Crystal; Space group; Case; Theory; Result
Ti5Pt4Pd(110) slab; No. 123; 3.9 Å slab; r²SCAN; "mean distance to the nearest neighbour 2.655 Å; distance between the film's outermost nuclei 2.294 Å; shortest distance between two atoms 2.607 Å"
MoReSe4; No. 59; isolated sheet, thickness of 2 layers; r2SCAN+SOC; work function 4.32 eV